- trigonal Ga₃N₂As (P3m1): hybrid DFT (HSE06) average volume per atom 14.7 Å³ per atom
- Cu3VSSe3 (R3m): hybrid DFT (HSE06) average volume per atom 22.1 Å³ per atom
- tetragonal HfAu (P4/nmm): rSCAN average volume per atom 19.2 Å³ per atom
- orthorhombic NbAuPd (Cmme): DFT (r2SCAN) average volume per atom 16.7 Å³ per atom